Calculated properties

Sr2Al3 (Fdd2) by r²SCAN → volume-normalised absorption cross-section of a small spherical particle in water over 400–700 nm 20 μm²/μm³, volume-normalised absorption cross-section of a small spherical particle in water over 700–1350 nm 4.8 μm²/μm³
tetragonal Sr5Au2Zn (No. 140) by r²SCAN → ρλ along the worst axis 42.3 ×10⁻¹⁶ Ω m², spin polarisation of the current -15 %
monoclinic bismuth(III) bromide (BiBr3) (No. 12) by r2SCAN shifted to the HSE06 gap with spin–orbit coupling → calculated E_onset − Eg 0.00 eV, lowest photon energy with direct absorption coefficient α_dir ≥ 10 μm⁻¹ 2.86 eV, absorption coefficient at 589 nm from direct transitions 0.00 per μm, maximum theoretical PV efficiency for a 0.5-micrometer-thick absorber (direct absorption only) 11.5 %
orthorhombic CuZn2Al (No. 59) by r²SCAN → average Bader volume of Cu 15.1 Å³, average Bader volume of Zn 14.5 Å³, average Bader volume of Al 10.2 Å³
orthorhombic LaPt2Al5 (No. 71) by r²SCAN → calculated energy gap 0.00 eV
triclinic Rb2Cr2UO10 (No. 2) by r²SCAN → average Bader charge of Rb 0.91 e, average Bader charge of Cr 2.18 e, average Bader charge of U 3.07 e, average Bader charge of O -0.93 e
monoclinic CaGd2Te4 (No. 10) by r2SCAN+rVV10 → principal component of the electric field gradient at the calcium site -1.00 ×10²¹ V/m², Ca-site field-gradient asymmetry parameter 0.12, Ca quadrupolar coupling magnitude 0.989 MHz, maximum calcium nuclear quadrupole resonance (NQR) frequency 0.212 MHz
hexagonal La3CuSiSe7 (No. 173) by r2SCAN+rVV10 → lanthanum 5d occupation number per atom 1.8, lanthanum 4f occupation number per atom 0.2, La 4f-band center vs. VBM (occupied states) -1.39 eV, copper 3d occupation number per atom 9.7, Cu 3d-band center vs. VBM (occupied states) -1.57 eV, silicon 3p occupation number per atom 2.3
triclinic C16H20Cl2CuN4O10 (No. 2) by r2SCAN+rVV10 → magnetic moment per atom 0.02 Bohr magnetons per atom
cubic ZrIr7 (No. 225) by r²SCAN → Im ε_inter at ħω = 0.5 eV 92, Im ε_inter at ħω = 0.75 eV 87, Im ε_inter at ħω = 1 eV 44, Im ε_inter at ħω = 1.25 eV 44, Im ε_inter at ħω = 1.5 eV 39, Im ε_inter at ħω = 2 eV 30
triclinic RbKSnSeS2 (No. 2) by r2SCAN+rVV10 → dNN(Sn–S) 2.34 Å, dNN(Sn–Se) 2.46 Å, dNN(K–S) 3.12 Å, dNN(Rb–S) 3.37 Å
orthorhombic Sc4SnCSb (No. 63) by r²SCAN → carbon 2p occupation number per atom 3.5, centroid of the occupied C 2p PDOS (EF = 0) -3.17 eV, antimony 5s occupation number per atom 1.6, centroid of the occupied Sb 5s PDOS (EF = 0) -10.16 eV, antimony 5p occupation number per atom 4.0, centroid of the occupied Sb 5p PDOS (EF = 0) -3.38 eV
tetragonal Ca2MgAg3Sn4 (No. 115) by r²SCAN → Ca 3d partial density of states at the Fermi level per eV per Ca atom 0.25, Ag 4d partial density of states at the Fermi level per eV per Ag atom 0.062, Sn 5s partial density of states at the Fermi level per eV per Sn atom 0.047, Sn 5p partial density of states at the Fermi level per eV per Sn atom 0.50
tetragonal V5Mo4Pd (No. 123) by r²SCAN → unscreened intraband plasma energy 4.70 eV, smallest eigenvalue of the unscreened plasma frequency tensor 3.67 eV, lowest bulk plasmon energy 11.30 eV, negative of the ratio of the real to the imaginary part of the permittivity at 633 nm 0.23, fraction of incident sunlight absorbed by an opaque specimen 33 %, luminous transmittance of a 10 nm thick film 16 %
V5W4Al (P4/mmm) by r²SCAN → L* (CIELAB colour) 79, CIELAB a* 1, CIELAB yellow-blue coordinate b* 2, chroma C* 3
Rb4AmO4 (C2/m) by r²SCAN → saturation magnetisation μ_0M_s 0.30 T, Fermi-level spin polarization 79 %